Simulation summary

| crystal | space group | case | method | remark | result |
|---|---|---|---|---|---|
| MgGa2SiN4 | No. 121 | - | r2SCAN | - | mean atomic volume 10.9 Å^3/atom |
| AgZnSO4F | No. 15 | - | r2SCAN | - | mean atomic volume 12.1 Å^3/atom |
| CsKAu2Se2 | No. 38 | - | DSH | - | theoretical band gap 3.46 eV |
| RhPt2 | No. 164 | - | r2SCAN | without LO-TO splitting | maximum zone-center phonon frequency (no LO-TO splitting) 204 cm^-1 |
| ZnSiO3 | No. 161 | - | TASK | - | hole effective mass (harmonic mean over directions) 1.892 mₑ |
| YNiGe | No. 129 | - | rSCAN | doubtful: it includes the strain energy of another functional's geometry | formation enthalpy -0.79 eV/atom |
| Ca2AlBiO6 | I4/m | on the lattice of Sr2AlBiO6 | HSE06 | - | theoretical band gap 2.47 eV |
| NbVW2 | No. 225 | - | PBEsol | - | C44 61.87 GPa; polycrystalline Poisson's ratio ν (Hill average) 0.362; aggregate compressional wave velocity VP 5.091 km s⁻¹; transverse wave speed cT in a polycrystalline solid 2.367 km s⁻¹; θD^el 319.3 K |
| δ′-Ti2N | No. 141 | +2% isotropic strain within the (001) plane | HSE12s | - | electronic DOS in a window of about ±0.2 eV centered on the Fermi energy 0.314 states/eV per atom; energy difference ΔE with respect to the unstrained lattice 15.32 meV/atom; mean in-plane stress σ∥ (positive = tensile) 9.511 GPa |
| SrLuZn2Si2 | P-3m1 | - | LDA | - | electronic DOS in a window of about ±0.2 eV centered on the Fermi energy 0.503 states/eV per atom |
| CaWF6 | No. 225 | - | r2SCAN | doubtful: the average over energy may be far from the value at the Fermi level itself, and can even change the other way | electronic DOS in a window of about ±0.2 eV centered on the Fermi energy 1.869 states/eV per atom |
| Lu2Si2O7 | P21/c | - | r2SCAN | doubtful | hole effective mass (harmonic mean over directions) 1.889 mₑ |
| BeZnCdTe3 | No. 9 | - | SevenNet-l3i5 (machine-learned potential) | without LO-TO splitting | maximum zone-center phonon frequency (no LO-TO splitting) 379 cm^-1 |
| Ag3CuPd2Sn2 | No. 38 | - | r2SCAN | - | volumetric mass density 10.22 g/cm3; average nearest-neighbor distance ⟨dNN⟩ 2.820 Å; a-axis lattice constant 4.638 Å; unit cell dimension b 5.933 Å; c-axis length 9.887 Å; Pd-site bond length averaged over the 12 nearest neighbours 2.887 Å |
| Sc3Pd2Ni | No. 123 | - | PBEsol | - | c-axis resistivity–mean free path product 8.759 10⁻¹⁶ Ω m² |
| Ti2W3 | R-3m | +1% biaxial strain in the (0001) plane | MACE-MPA-0 (machine-learned potential) | - | mean atomic volume 16.3 Å^3/atom |
| Ag4CuAu3As4 | I-42m | - | MS-B86bl | - | theoretical band gap 0.00 eV |
| Y2ScPt6Pd3 | No. 12 | -1.5% isotropic strain within the (010) plane | PBEsol | - | theoretical band gap 0.00 eV |
| HfAlC2 | P4/mmm | - | PET-OMAD-S (machine-learned potential) | - | mean atomic volume 11.3 Å^3/atom |
| RbSnInBr4Cl2 | No. 5 | - | HSE06+BSE | - | lowest direct exciton binding energy 1.197 eV |
| TaCuNi | No. 194 | in the TaIrNi lattice | LAK | - | theoretical band gap 0.00 eV |
| GeSi3 | No. 166 | - | r2SCAN | - | frequency of the lowest Γ-point optical mode (negative values denote imaginary frequencies) 72.54 cm^-1 |
| FeRuB2 | Imm2 | - | r2SCAN | without LO-TO splitting | maximum zone-center phonon frequency (no LO-TO splitting) 877 cm^-1 |
| CuRhAl2 | P4/mmm | - | HSE06 | - | theoretical band gap 0.00 eV |